{"formula": "amorphous Al2O3 film with Mo(110) top and bottom electrodes and 6.2 × 10¹⁴ cm⁻² of extra oxygen", "case": "model's 47 Mo atoms bonded to 14 Mo in the electrode in a stack", "xc": "PBEsol on r2SCAN geometries", "remark": "atoms' shifts narrowly missed their lab check; one small model of the interface; the stack has a lower, rebuilt form", "avg. Mo 3d ΔBE (initial state, vs. electrode-interior avg.) [eV]": 0.00, "minimum initial-state contribution to the Mo 3d binding-energy shift, measured from the mean line inside the electrode [eV]": -0.10, "maximum initial-state Mo 3d binding energy minus the mean value inside the electrode [eV]": 0.08}
{"formula": "amorphous SiO2 film with Mo(110) top and bottom electrodes and 1.8 × 10¹⁴ cm⁻² of extra oxygen", "case": "model's 3 Mo atoms bonded to eight Mo, one O and one Si in the electrode in a stack", "xc": "PBEsol on r2SCAN geometries", "remark": "atoms' shifts narrowly missed their lab check; one small model of the interface; the stack has a lower, rebuilt form", "avg. Mo 3d ΔBE (initial state, vs. electrode-interior avg.) [eV]": 0.01, "minimum initial-state contribution to the Mo 3d binding-energy shift, measured from the mean line inside the electrode [eV]": -0.02, "maximum initial-state Mo 3d binding energy minus the mean value inside the electrode [eV]": 0.03}
{"formula": "sandwich of m-phase HfO2(010) between molybdenum (110) slabs (oxygen content raised by 5.6 atoms per nm²)", "case": "model's 8 Mo atoms bonded to eight Mo and two O in the electrode in a stack", "xc": "PBEsol on r2SCAN geometries", "remark": "atoms' shifts narrowly missed their lab check; one small model of the interface", "avg. Mo 3d ΔBE (initial state, vs. electrode-interior avg.) [eV]": 0.21, "minimum initial-state contribution to the Mo 3d binding-energy shift, measured from the mean line inside the electrode [eV]": 0.03, "maximum initial-state Mo 3d binding energy minus the mean value inside the electrode [eV]": 0.40}